LAK on r2SCAN geometries run on β-Ga2O3 (space group C2/m) doped with 3.2×10²¹ cm⁻³ Ta (8.33% substitution on the Ga sublattice), periodically repeated neutral dopants, site with 6 O neighbors, r2SCAN lattice constants of the pristine host, no SOC (remark: not checked against measurements; dopant states pin the Fermi level, so the carrier count is an estimate) finished: mean energy of the third-lowest majority-spin Ta d level in the conduction band (above the valence band edge) = 5.47 eV, bottom of the third-lowest majority-spin Ta d level in the conduction band (above the valence band edge) = 5.42 eV, top of the third-lowest majority-spin Ta d level in the conduction band (above the valence band edge) = 5.62 eV, filling of the third-lowest majority-spin Ta d level in the conduction band = 0.0 %, share on Ta of the third-lowest majority-spin Ta d level in the conduction band = 73 %
HSE06 on r2SCAN geometries run on rhombohedral InGaZnO4 (R3m) with Ta substituting for 25% of the Ga (3.1×10²¹ dopants per cm³), crystalline, Ga and Zn in distinct layers, ordered neutral dopants, lattice constants fixed at pristine r2SCAN values, SOC neglected (remark: not checked against measurements; dopant states pin the Fermi level, so the carrier count is an estimate) finished: mean energy of the third-lowest majority-spin Ta d level in the conduction band (above the valence band edge) = 5.84 eV, bottom of the third-lowest majority-spin Ta d level in the conduction band (above the valence band edge) = 5.52 eV, top of the third-lowest majority-spin Ta d level in the conduction band (above the valence band edge) = 6.17 eV, filling of the third-lowest majority-spin Ta d level in the conduction band = 0.0 %, share on Ta of the third-lowest majority-spin Ta d level in the conduction band = 57 %